Simulation summary

O adlayer formed by exposing a monolayer of Mo on W(110) to 30 langmuir of O₂ at 400 K by kinetic Monte Carlo on r2SCAN => O coverage 0.46 ML